{"compound": "zinc-blende gallium monophosphide", "system": "gallium–phosphorus divacancy (V(Ga)–V(P)), charge -3, spin 1/2, about Cs symmetry, nucleus: P with 4 Ga at 2.34 to 2.42 Å, 5.77 Å from the atom with the most spin, mean of 2 alike", "method": "DFT-HSE06", "remark": "the isotropic part lacks core polarization", "³¹P Fermi contact hyperfine constant [MHz]": 124, "³¹P anisotropic hyperfine coupling constant b (A∥ = a + 2b) [MHz]": 9.91}
{"compound": "zinc-blende InP", "space_group": "F-43m", "system": "vacancy of P, charge +2, spin 1/2, about C3v symmetry, nucleus: P with 4 In at 2.51 to 2.59 Å, 2.51 Å from the atom with the most spin, mean of 6 alike", "method": "PBEsol on HSE06 geometries", "remark": "this charge is never the stable one; the isotropic part lacks core polarization; in a test radical the isotropic part was over 25% off the all-electron value", "³¹P Fermi contact hyperfine constant [MHz]": 5.47, "³¹P anisotropic hyperfine coupling constant b (A∥ = a + 2b) [MHz]": 4.57}